## AgSnSeF in P4/nmm
HSE06 hybrid DFT results
calculated smallest valence-to-conduction band separation at the same k-point: 1.99 eV
calculated E_g (with SOC): 1.62 eV
calculated minimum vertical band gap in the presence of SOC: 1.96 eV

## BaGe₂S₅ in Fd3̄m, no. 227
HSE06 hybrid DFT results
calculated smallest valence-to-conduction band separation at the same k-point: 3.36 eV
calculated E_g (with SOC): 3.36 eV

## Ta₃AsP₆O₂₄ in R3, no. 146
HSE06 hybrid DFT results
calculated smallest valence-to-conduction band separation at the same k-point: 3.97 eV
calculated E_g (with SOC): 3.91 eV
calculated minimum vertical band gap in the presence of SOC: 3.91 eV

## BaPu2F8 in P-1
HSE06 hybrid DFT results
calculated smallest valence-to-conduction band separation at the same k-point: 3.56 eV

## NaAgCdSe2 in P3m1
r2SCAN+rVV10 results
calculated smallest valence-to-conduction band separation at the same k-point: 0.26 eV

## ordered K₂.₅Na₀.₅OBr in Amm2, no. 38
HSE06 hybrid DFT results
calculated smallest valence-to-conduction band separation at the same k-point: 2.50 eV
calculated E_g (with SOC): 2.50 eV

## Fr₃RbSe₂ in P4̄m2, no. 115
r2SCAN+rVV10 results
calculated smallest valence-to-conduction band separation at the same k-point: 1.62 eV
calculated E_g (with SOC): 1.51 eV
calculated minimum vertical band gap in the presence of SOC: 1.61 eV

## CsAgTe₂ in C2/m, no. 12
HSE06 hybrid DFT results
calculated smallest valence-to-conduction band separation at the same k-point: 1.00 eV
calculated E_g (with SOC): 0.69 eV
calculated minimum vertical band gap in the presence of SOC: 0.85 eV